First-principles data

When near-interfacial V_O defect with one H atom added, a-Al2O3 on a-InGa3Zn2O8 (in the amorphous InGa3Zn2O8, 2.6 Å away from interface 1) is calculated with DFT-HSE06 (remark: one site in one model; the passivant doesn't stay bonded at the defect; this method missed its lab check), the isotropic Ga-69 hyperfine coupling constant of the atom with the largest spin density, charge state +2 is 2397.2 MHz.